compound	symmetry	method	E_form [eV atom⁻¹]
BeAl2Se4 (beryllium aluminum selenide)	R3m, #160	HSEsol	-0.92